Calculated properties

We ran r2SCAN+rVV10 on wurtzite Al0.67Sc0.33N with Ca on 2.08% of the cation sites and Hf on 2.08% of the cation sites (stress-free, one quasi-random Al30Sc16HfCaN48 cell) and found that its mean Bader net atomic charge on aluminum is 2.49 e, its mean Bader net atomic charge on scandium is 1.88 e, its mean Bader net atomic charge on calcium is 1.42 e, its mean Bader net atomic charge on hafnium is 2.35 e and its mean Bader net atomic charge on nitrogen is -2.26 e.

When w-AlN with 25% Sc on the cation sublattice, ordered as complete columns parallel to c (relaxed lattice, Al<sub>36</sub>Sc<sub>12</sub>N<sub>48</sub> simulation cell) is calculated with r2SCAN+rVV10, the mean Bader net atomic charge on aluminum is 2.50 e, the mean Bader net atomic charge on scandium is 1.89 e and the mean Bader net atomic charge on nitrogen is -2.34 e.

We ran r2SCAN+rVV10 on Gd-substituted AlN in the layered hexagonal phase, kept flat, with Gd at 8.33% cation-site occupancy (fully relaxed, single Al<sub>44</sub>Gd<sub>4</sub>N<sub>48</sub> SQS) and found that its mean Bader net atomic charge on aluminum is 2.52 e, its mean Bader net atomic charge on gadolinium is 1.86 e and its mean Bader net atomic charge on nitrogen is -2.46 e.

We ran r2SCAN+rVV10 on rocksalt-structured AlN with 8.33% of its cation sites taken by Ca and 8.33% by Si (fully relaxed, single Al<sub>40</sub>Ca<sub>4</sub>Si<sub>4</sub>N<sub>48</sub> SQS) and found that its mean Bader net atomic charge on aluminum is 2.53 e, its mean Bader net atomic charge on silicon is 3.11 e, its mean Bader net atomic charge on calcium is 1.37 e and its mean Bader net atomic charge on nitrogen is -2.48 e.

When La-substituted Al<sub>0.67</sub>Sc<sub>0.33</sub>N in the layered hexagonal phase, kept flat, with La at 8.33% cation-site occupancy (fully relaxed, single Al<sub>28</sub>Sc<sub>16</sub>La<sub>4</sub>N<sub>48</sub> SQS) is calculated with r2SCAN+rVV10, the mean Bader net atomic charge on aluminum is 2.50 e, the mean Bader net atomic charge on scandium is 1.88 e, the mean Bader net atomic charge on lanthanum is 1.76 e and the mean Bader net atomic charge on nitrogen is -2.23 e.

When antipolar o-Hf<sub>0.5</sub>Zr<sub>0.5</sub>O<sub>2</sub> (Pbca) doped with 12.5 cat.% Al and with F on 6.25% of the anion sites (fully relaxed, single Hf<sub>14</sub>Zr<sub>14</sub>Al<sub>4</sub>O<sub>60</sub>F<sub>4</sub> SQS) is calculated with r2SCAN+rVV10, the mean Bader net atomic charge on aluminum is 2.60 e, the mean Bader net atomic charge on hafnium is 2.73 e, the mean Bader net atomic charge on zirconium is 2.70 e, the mean Bader net atomic charge on oxygen is -1.38 e and the mean Bader net atomic charge on fluorine is -0.84 e.

We ran r2SCAN+rVV10 on wurtzite-type AlN with scandium substituted on 50% of the cation sites ((0001)-oriented film at 0% biaxial strain, single Al<sub>24</sub>Sc<sub>24</sub>N<sub>48</sub> special quasirandom structure) and found that its mean Bader net atomic charge on aluminum is 2.49 e, its mean Bader net atomic charge on scandium is 1.88 e and its mean Bader net atomic charge on nitrogen is -2.19 e.

We ran r2SCAN+rVV10 on cubic zinc-blende Al<sub>0.83</sub>Sc<sub>0.17</sub>N with 4.17% of the cations substituted by Gd (fully relaxed, single Al<sub>38</sub>Sc<sub>8</sub>Gd<sub>2</sub>N<sub>48</sub> SQS) and found that its mean Bader net atomic charge on aluminum is 2.48 e, its mean Bader net atomic charge on scandium is 1.86 e, its mean Bader net atomic charge on gadolinium is 1.83 e and its mean Bader net atomic charge on nitrogen is -2.35 e.

We ran r2SCAN+rVV10 on Al-doped tetragonal (P42/nmc) HfO<sub>2</sub> with Al on 6.25% of cation sites and compensating vacancies on 1.56% of O sites (epitaxially strained to the (111) plane of the polar phase at -2% biaxial strain, in its own lowest-energy orientation, single Hf<sub>30</sub>Al<sub>2</sub>O<sub>63</sub> SQS) (remark: the tetragonal cell is distorted, and is tetragonal only on average) and found that its mean Bader net atomic charge on aluminum is 2.58 e, its mean Bader net atomic charge on hafnium is 2.73 e and its mean Bader net atomic charge on oxygen is -1.38 e.

We ran r2SCAN+rVV10 on (Li, Ti)-codoped w-AlN with Li on 8.33% and Ti on 16.7% of cation sites (fully relaxed, single Al<sub>36</sub>Ti<sub>8</sub>Li<sub>4</sub>N<sub>48</sub> SQS) and found that its mean Bader net atomic charge on aluminum is 2.50 e, its mean Bader net atomic charge on titanium is 2.04 e, its mean Bader net atomic charge on lithium is 0.87 e and its mean Bader net atomic charge on nitrogen is -2.29 e.

We ran r2SCAN+rVV10 on wurtzite-type AlN with lutetium substituted on 8.33% of the cation sites ((0001)-oriented film at +3% biaxial strain, single Al<sub>44</sub>Lu<sub>4</sub>N<sub>48</sub> special quasirandom structure) and found that its mean Bader net atomic charge on aluminum is 2.49 e, its mean Bader net atomic charge on lutetium is 1.96 e and its mean Bader net atomic charge on nitrogen is -2.45 e.

We ran r2SCAN+rVV10 on (Mg, Ta)-codoped w-AlN with Mg on 16.7% and Ta on 8.33% of cation sites ((0001)-oriented film at +2% biaxial strain, single Al<sub>36</sub>Mg<sub>8</sub>Ta<sub>4</sub>N<sub>48</sub> special quasirandom structure) and found that its mean Bader net atomic charge on aluminum is 2.49 e, its mean Bader net atomic charge on magnesium is 1.70 e, its mean Bader net atomic charge on tantalum is 2.51 e and its mean Bader net atomic charge on nitrogen is -2.36 e.

When sphalerite-type AlN with Ca and V occupying 33.3% and 16.7% of the cation sublattice, respectively (fully relaxed, single Al<sub>24</sub>Ca<sub>16</sub>V<sub>8</sub>N<sub>48</sub> SQS) is calculated with r2SCAN+rVV10, the mean Bader net atomic charge on aluminum is 2.47 e, the mean Bader net atomic charge on vanadium is 1.94 e, the mean Bader net atomic charge on calcium is 1.43 e and the mean Bader net atomic charge on nitrogen is -2.04 e.

When Al-doped tetragonal (P42/nmc) ZrO<sub>2</sub> with Al on 6.25% of cation sites and compensating vacancies on 1.56% of O sites (epitaxially strained to the (111) plane of the polar phase at 0% biaxial strain, in its own lowest-energy orientation, single Zr<sub>30</sub>Al<sub>2</sub>O<sub>63</sub> SQS) is calculated with r2SCAN+rVV10, the mean Bader net atomic charge on aluminum is 2.58 e, the mean Bader net atomic charge on zirconium is 2.69 e and the mean Bader net atomic charge on oxygen is -1.36 e.

We ran r2SCAN+rVV10 on rock salt Al0.67Sc0.33N with Be on 12.5% of the cation sites and compensating vacancies on 4.17% of the N sites (stress-free, one quasi-random Al26Sc16Be6N46 cell) and found that its mean Bader net atomic charge on aluminum is 2.51 e, its mean Bader net atomic charge on scandium is 1.89 e, its mean Bader net atomic charge on beryllium is 1.72 e and its mean Bader net atomic charge on nitrogen is -2.30 e.

We ran r2SCAN+rVV10 on cubic zinc-blende Al<sub>0.75</sub>Sc<sub>0.25</sub>N with 2.08% of the cations substituted by B (fully relaxed, single Al<sub>35</sub>Sc<sub>12</sub>BN<sub>48</sub> SQS) and found that its mean Bader net atomic charge on aluminum is 2.48 e, its mean Bader net atomic charge on scandium is 1.86 e, its mean Bader net atomic charge on boron is 2.16 e and its mean Bader net atomic charge on nitrogen is -2.32 e.

We ran r2SCAN+rVV10 on wurtzite-type AlN with boron substituted on 4.17% of the cation sites ((0001)-oriented film at -2% biaxial strain, single Al<sub>46</sub>B<sub>2</sub>N<sub>48</sub> special quasirandom structure) and found that its mean Bader net atomic charge on aluminum is 2.50 e, its mean Bader net atomic charge on boron is 2.21 e and its mean Bader net atomic charge on nitrogen is -2.49 e.

When polar orthorhombic (Pca2_1) HfO<sub>2</sub>, Al on 6.25% of cation sites, Y on 6.25% of cation sites, compensating O vacancies on 3.12% of O sites (fully relaxed, single Hf<sub>28</sub>Al<sub>2</sub>Y<sub>2</sub>O<sub>62</sub> SQS) is calculated with r2SCAN+rVV10 (remark: the polar phase is strongly distorted), the mean Bader net atomic charge on aluminum is 2.59 e, the mean Bader net atomic charge on hafnium is 2.72 e, the mean Bader net atomic charge on yttrium is 2.26 e and the mean Bader net atomic charge on oxygen is -1.39 e.

We ran r2SCAN+rVV10 on layered hexagonal (held flat) Al0.75Sc0.25N with Zn on 12.5% of the cation sites and compensating vacancies on 4.17% of the N sites (stress-free, one quasi-random Al30Sc12Zn6N46 cell) and found that its mean Bader net atomic charge on aluminum is 2.50 e, its mean Bader net atomic charge on zinc is 1.05 e, its mean Bader net atomic charge on scandium is 1.88 e and its mean Bader net atomic charge on nitrogen is -2.26 e.

We ran r2SCAN+rVV10 on wurtzite AlN with Gd on 16.7% of the cation sites ((0001) film at 0% biaxial strain, one quasi-random Al40Gd8N48 cell) and found that its mean Bader net atomic charge on aluminum is 2.49 e, its mean Bader net atomic charge on gadolinium is 1.87 e and its mean Bader net atomic charge on nitrogen is -2.39 e.

We ran r2SCAN+rVV10 on the antipolar Pbca phase of ZrO<sub>2</sub> with Al and Ta substituted on 6.25% and 6.25% of the cation sites, respectively (fully relaxed, single Zr<sub>28</sub>Al<sub>2</sub>Ta<sub>2</sub>O<sub>64</sub> SQS) and found that its mean Bader net atomic charge on aluminum is 2.60 e, its mean Bader net atomic charge on zirconium is 2.69 e, its mean Bader net atomic charge on tantalum is 3.04 e and its mean Bader net atomic charge on oxygen is -1.35 e.

We ran r2SCAN+rVV10 on ZB AlN:Ti,C (4.17% of cations replaced by Ti, 4.17% of anions by C) (fully relaxed, single Al<sub>46</sub>Ti<sub>2</sub>C<sub>2</sub>N<sub>46</sub> SQS) and found that its mean Bader net atomic charge on aluminum is 2.49 e, its mean Bader net atomic charge on titanium is 1.92 e, its mean Bader net atomic charge on carbon is -2.55 e and its mean Bader net atomic charge on nitrogen is -2.46 e.

When ZB AlN containing zirconium dopants on 18.8% of cation sites and compensating cation vacancies at a site fraction of 6.25% (fully relaxed, single Al<sub>36</sub>Zr<sub>9</sub>N<sub>48</sub> SQS) is calculated with r2SCAN+rVV10, the mean Bader net atomic charge on aluminum is 2.49 e, the mean Bader net atomic charge on zirconium is 2.30 e and the mean Bader net atomic charge on nitrogen is -2.30 e.

We ran r2SCAN+rVV10 on La-substituted AlN in the layered hexagonal phase, kept flat, with La at 16.7% cation-site occupancy (epitaxially strained to the (0001) plane of the wurtzite phase at +1% biaxial strain, single Al<sub>40</sub>La<sub>8</sub>N<sub>48</sub> SQS) and found that its mean Bader net atomic charge on aluminum is 2.49 e, its mean Bader net atomic charge on lanthanum is 1.81 e and its mean Bader net atomic charge on nitrogen is -2.38 e.